Calculations on ordered In0.75Ga0.25P0.5As0.5 in #115 with DD-RSH-CAM yield a calculated largest energy gap near the Fermi level of 0.929 eV and a calculated energy of the lowest unoccupied state relative to the highest occupied state of 0.929 eV.
Calculations on Pu2BiSb in P4/mmm with PET-OMat-S (machine-learned potential) yield an average volume per atom of 31.9 Å³ per atom.
With BEEF-vdW, we obtain for the (11-20) surface of ordered In0.2Ga0.8As0.2Sb0.8 in #160 (4.3-Å-thick slab) (remark: doubtful: it includes the strain energy of another functional's geometry) a surface formation energy of 0.34 J/m^2.
With LDA, we obtain for the (1 0 0) surface of PtHf2Si2 in #127 (12.6-Å-thick slab) an electronic density of states near the Fermi level (within about 0.2 eV) of 0.457 states/eV per atom.
Calculations on Ga at the Zn position in AlZnMg6 in #12 (substituted fraction x = 1/4) with HSE06 (remark: doubtful: it includes the strain energy of another functional's geometry) yield a substitution energy of -0.18 eV.
Calculations on Al5SiAs2Sb4 in #1 (dopants on nearby sites) with OFR2 (remark: doubtful: it includes the strain energy of another functional's geometry) yield a pairwise interaction energy ΔE_int (positive = repulsive) of 0.036 eV.
With r2SCAN, we obtain for Ag2ThRb2Se4 in #12 a calculated largest energy gap near the Fermi level of 1.611 eV and a calculated energy of the lowest unoccupied state relative to the highest occupied state of 1.611 eV.
Calculations on a neutral Zr vacancy defect (site 1 of 2) in ordered Zr0.75Ti0.25N in #65 (32-atom host supercell) with r2SCAN yield an electronic density of states near the Fermi level (within about 0.4 eV) of 0.326 states/eV per atom.
With HSE06, we obtain for Te at the Se position in InCu2SeS2 in #9 (substituted fraction x = 1/6) a substitution energy of 0.22 eV.
With r2SCAN, we obtain for the (10-10) surface of Zr2Ni4GaSb in P-3m1 (7.1 Å film) an average nearest-neighbour interatomic distance of 2.431 Å, a distance between the top and bottom atomic planes of the slab of 5.674 Å and a minimum nearest-neighbour distance of 2.341 Å.
With PBEsol, we obtain for As at the S position (site 2 of 3) in CuY3SiS7 in #173 (substituted fraction x = 1/14) (remark: doubtful) a net spin magnetic moment per cell of 0.209 Bohr magnetons and a maximum site-projected spin moment of 0.044 Bohr magnetons.
Calculations on substitutional Mg (12-fold site) in delta-Cr (3.12% Mg doping) with r2SCAN yield a lattice constant a of 4.528 Å, a mean distance between the dopant and its 12 nearest neighbours of 2.592 Å and a relative change in mean atomic volume of 1.270 %.
With HSE06, we obtain for CuSbAs2 in #122 an electronic density of states near the Fermi level (within about 0.4 eV) of 0.066 states/eV per atom.
With MACE-MPA-0 (machine-learned potential), we obtain for ordered HgSe0.25S0.25Te0.5 in #5 an average volume per atom of 33.0 Å³ per atom.
With AM05, we obtain for ordered LiAl0.5Ga0.5Se0.5Te1.5 in #1 a formation energy of -0.70 eV atom⁻¹.
With PBEsol, we obtain for a (0001) slab of Hg3Eu (approx. thickness 8 Å, Cd instead of the outermost Eu) a spin polarisation near the Fermi level of 19.26 % and a maximum site-projected spin moment of 6.973 Bohr magnetons.
With r2SCAN, we obtain for a neutral P vacancy defect (site 3 of 5) in ordered In0.2Ga0.2Al0.6P in #8 (30-atom host supercell) a maximum site-projected spin moment of 0.077 Bohr magnetons.
Calculations on ZnAgCuSiS2Te2 in #5 with optB88-vdW (remark: doubtful: it includes the strain energy of another functional's geometry) yield a mixing energy relative to Cu2ZnSiS2Te2 and Ag2ZnSiS2Te2 in the Fmm2 structure of 3.703 meV/atom.
With v2-sregTM, we obtain for the (1 1 0) surface of Cu2PtFe in #99 (9.5-Å-thick slab) a calculated E_gap of 0.00 eV.
Calculations on a neutral Sn-on-Hf antisite (site 1 of 2) in SnTaHf2S8 in #156 (48-atom host supercell) with r²SCAN+SOC (remark: doubtful: the average over energy may be far from the value at the Fermi level itself, and can even change the other way) yield an electronic density of states near the Fermi level (within about 0.4 eV) of 0.176 states/eV per atom.
With r²SCAN+rVV10, we obtain for the (0 0 1) surface of OsSrO3 in #12 (4.1-Å-thick slab) an E_vac − E_VBM of 4.03 eV.
Calculations on ordered Al0.75Ga0.25As0.75Sb0.25 in #8 with HSE06 yield a formation energy of -0.48 eV atom⁻¹.
Calculations on Ag at the Cu position (site 1 of 4) in Cu8YMg3 in #8 (substituted fraction x = 1/24) with r2SCAN yield a lattice constant a of 8.634 Å, a b-axis length of 4.978 Å, a cell length c of 8.810 Å, a mean distance between the dopant and its 6 nearest neighbours of 2.633 Å and a relative change in mean atomic volume of 1.386 %.
Calculations on Nb at the Hf position in Ni9Hf2As in #123 (substituted fraction x = 1/8) with N12 (remark: doubtful: it includes the strain energy of another functional's geometry) yield a substitution energy of 1.15 eV.
Calculations on Cd at the Ga position in Ga3PdMg2 in #194 (substituted fraction x = 1/18) with r2SCAN yield an electronic density of states near the Fermi level (within about 0.4 eV) of 0.254 states/eV per atom.
Calculations on tetragonal YLiF4 with LDA yield a calculated E_gap of 7.82 eV. When YLiF4 (I41/a) is measured, the band gap is 10.0 eV (scheelite).
With HSE06, we obtain for the (1 0 0) surface of La3B2N4 in #71 (5.4-Å-thick slab) (remark: doubtful: the cells may differ in a second way, such as a distortion that only some of them made, so their differences needn't come from the stated change) a work function of 3.12 eV.
Calculations on Sn4AuNi in #123 with BEEF-vdW (remark: doubtful: it includes the strain energy of another functional's geometry) yield a formation energy of -0.07 eV atom⁻¹.
With HSE06, we obtain for Y at the Sc position in HfSc2N2 in #166 (substituted fraction x = 1/14) (remark: doubtful: it includes the strain energy of another functional's geometry) a substitution energy of 0.62 eV.
With LDA, we obtain for a neutral Pd-on-Ir antisite (4-fold site) in Ga4PdIr3Y2 in #115 (relative to the pure elements, supercell of 30 atoms) (remark: doubtful: it includes the strain energy of another functional's geometry) a formation energy E_f of -0.35 eV.
With r²SCAN+rVV10+SOC, we obtain for Bi at the Te position (site 2 of 2) in ordered MoS0.5SeTe0.5 in #8 (substituted fraction x = 1/4) (remark: doubtful: it includes the strain energy of another functional's geometry) a substitution energy of 1.42 eV.
Calculations on Si substituting for Ga in LaPt4CuGa2 in R-3m (1 in 8) with optB88-vdW (remark: doubtful: it includes the strain energy of another functional's geometry) yield a substitution energy of 0.08 eV.